BiInO3 (Cmc21) | r²SCAN | theoretical density 8.85 g/cm3 | E_compound − E_competing phases 59 meV atom⁻¹ | cohesive energy Ec 4.15 eV atom⁻¹
CrMoF7 (P-1) | r²SCAN+U | theoretical density 3.97 g/cm3 | E_compound − E_competing phases 7 meV atom⁻¹
Sn3Sb2Se3 (Pm-3m) | r²SCAN+rVV10 | theoretical density 6.44 g/cm3 | E_compound − E_competing phases 156 meV atom⁻¹ | cohesive energy Ec 3.21 eV atom⁻¹ | electronic density of states at the Fermi level N(EF) 0.28 per eV per atom
TiRu3B2 (Pmm2) | r²SCAN | theoretical density 9.19 g/cm3 | E_compound − E_competing phases 106 meV atom⁻¹ | cohesive energy Ec 6.44 eV atom⁻¹ | electronic density of states at the Fermi level N(EF) 0.51 per eV per atom
Zr2MoMn2Fe (Cmcm) | r²SCAN | theoretical density 7.53 g/cm3 | E_compound − E_competing phases 59 meV atom⁻¹ | cohesive energy Ec 4.80 eV atom⁻¹ | electronic density of states at the Fermi level N(EF) 0.93 per eV per atom
Al2WO6 (P42/mnm) | r²SCAN | theoretical density 6.40 g/cm3 | E_compound − E_competing phases 13 meV atom⁻¹ | cohesive energy Ec 6.43 eV atom⁻¹
ordered FeSn0.5Ge0.5 (P4/nmm) | r²SCAN | theoretical density 7.33 g/cm3 | E_compound − E_competing phases 120 meV atom⁻¹ | cohesive energy Ec 4.05 eV atom⁻¹ | electronic density of states at the Fermi level N(EF) 0.67 per eV per atom
RhOSe (P21/c) | r²SCAN+rVV10 | theoretical density 7.74 g/cm3 | E_compound − E_competing phases 257 meV atom⁻¹ | cohesive energy Ec 4.30 eV atom⁻¹ | electronic density of states at the Fermi level N(EF) 0.45 per eV per atom
Gd2Zn2O5 (Pca21) | r²SCAN | theoretical density 7.21 g/cm3 | E_compound − E_competing phases 80 meV atom⁻¹ | cohesive energy Ec 5.51 eV atom⁻¹
Cu4AlP2 (Pmm2) | r²SCAN+rVV10 | theoretical density 6.17 g/cm3 | E_compound − E_competing phases 296 meV atom⁻¹ | cohesive energy Ec 3.87 eV atom⁻¹ | electronic density of states at the Fermi level N(EF) 0.34 per eV per atom
Na2OsF7 (P-1) | r²SCAN+rVV10 | theoretical density 4.28 g/cm3 | E_compound − E_competing phases 29 meV atom⁻¹ | cohesive energy Ec 4.16 eV atom⁻¹
CaMg(BO3)F (Pnma) | r²SCAN | theoretical density 3.02 g/cm3 | E_compound − E_competing phases 39 meV atom⁻¹ | cohesive energy Ec 5.98 eV atom⁻¹
Ag4WTe4 (P-1) | r²SCAN+rVV10 | theoretical density 8.70 g/cm3 | E_compound − E_competing phases 43 meV atom⁻¹ | cohesive energy Ec 3.50 eV atom⁻¹ | electronic density of states at the Fermi level N(EF) 0.03 per eV per atom
K2Na4Co2O5 (P42/mnm) | r²SCAN+U | theoretical density 3.00 g/cm3 | E_compound − E_competing phases -12 meV atom⁻¹
Au2HgIn (Pmmn) | r²SCAN+rVV10 | theoretical density 13.39 g/cm3 | E_compound − E_competing phases 7 meV atom⁻¹ | cohesive energy Ec 2.89 eV atom⁻¹ | electronic density of states at the Fermi level N(EF) 0.31 per eV per atom
Li2MnSn3O8 (R-3m) | r²SCAN+U | theoretical density 5.30 g/cm3 | E_compound − E_competing phases 28 meV atom⁻¹
BaLa5Ir3 (C2/m) | r²SCAN | theoretical density 7.33 g/cm3 | E_compound − E_competing phases 9 meV atom⁻¹ | cohesive energy Ec 5.42 eV atom⁻¹ | electronic density of states at the Fermi level N(EF) 0.59 per eV per atom
SrCuC (C2/m) | r²SCAN | theoretical density 4.40 g/cm3 | E_compound − E_competing phases 94 meV atom⁻¹ | cohesive energy Ec 4.46 eV atom⁻¹ | electronic density of states at the Fermi level N(EF) 0.41 per eV per atom
Sr2AuGaS4 (P42/mmc), spin polarization neglected | r²SCAN | theoretical density 4.47 g/cm3 | cohesive energy Ec 4.20 eV atom⁻¹
Sr3TaO5 (P21) | r²SCAN | theoretical density 6.01 g/cm3 | E_compound − E_competing phases 36 meV atom⁻¹ | cohesive energy Ec 6.14 eV atom⁻¹
BaCr2O4 (Fd-3m) | r²SCAN | theoretical density 5.46 g/cm3 | E_compound − E_competing phases 218 meV atom⁻¹ | cohesive energy Ec 5.31 eV atom⁻¹ [experiment: BaCr2O4 (orthorhombic): density = 4.9 g/cm³]
Au3Ru2O6 (C2/m) | r²SCAN | theoretical density 10.12 g/cm3 | cohesive energy Ec 4.29 eV atom⁻¹ | electronic density of states at the Fermi level N(EF) 0.508 per eV per atom
LiTiVC14S4 (P1) | r²SCAN | theoretical density 2.60 g/cm3 | E_compound − E_competing phases 39 meV atom⁻¹ | cohesive energy Ec 6.60 eV atom⁻¹ | electronic density of states at the Fermi level N(EF) 0.12 per eV per atom
CSe2 (C2/m), spin polarization neglected | r²SCAN+rVV10 | theoretical density 4.34 g/cm3 | cohesive energy Ec 3.86 eV atom⁻¹ | electronic density of states at the Fermi level N(EF) 0.024 per eV per atom
YTi3N5 (C2/m) | r²SCAN | theoretical density 5.18 g/cm3 | E_compound − E_competing phases 35 meV atom⁻¹ | cohesive energy Ec 6.43 eV atom⁻¹ | electronic density of states at the Fermi level N(EF) 0.05 per eV per atom
Cr3Fe3Ge2B (P-62m) | r²SCAN | theoretical density 7.42 g/cm3 | E_compound − E_competing phases 118 meV atom⁻¹ | cohesive energy Ec 4.28 eV atom⁻¹ | electronic density of states at the Fermi level N(EF) 0.59 per eV per atom
AuGaZrO4 (C2/m) | r²SCAN | theoretical density 7.01 g/cm3 | E_compound − E_competing phases 101 meV atom⁻¹ | cohesive energy Ec 5.60 eV atom⁻¹
ZnTi2Se4 (Fd-3m) | r²SCAN | theoretical density 5.16 g/cm3 | E_compound − E_competing phases 31 meV atom⁻¹ | cohesive energy Ec 4.18 eV atom⁻¹ | electronic density of states at the Fermi level N(EF) 0.44 per eV per atom
BaIn2Ge2As2 (R-3m) | r²SCAN | theoretical density 5.58 g/cm3 | E_compound − E_competing phases 35 meV atom⁻¹ | cohesive energy Ec 3.45 eV atom⁻¹ | electronic density of states at the Fermi level N(EF) 0.01 per eV per atom
WSeF2 (P4212), spin polarization neglected | r²SCAN+U+rVV10 | theoretical density 6.44 g/cm3
In2N (P3m1) | r²SCAN | theoretical density 6.87 g/cm3 | cohesive energy Ec 3.19 eV atom⁻¹ | electronic density of states at the Fermi level N(EF) 0.14 per eV per atom
Ca3LaMn2Ge2O12 (P-1) | r²SCAN | theoretical density 5.41 g/cm3 | E_compound − E_competing phases 56 meV atom⁻¹ | cohesive energy Ec 5.56 eV atom⁻¹ | electronic density of states at the Fermi level N(EF) 0.07 per eV per atom